Simulation summary

With DFT (r2SCAN), we obtain for columbite-type tin dioxide an electronic permittivity of 4.21, a lowest optical vibration at Γ of 144 cm⁻¹ and a highest vibration at Γ, with the longitudinal shift of 743 cm⁻¹. In experiments on SnO2 (P42/mnm), the electronic permittivity is 4.1 (approximate value).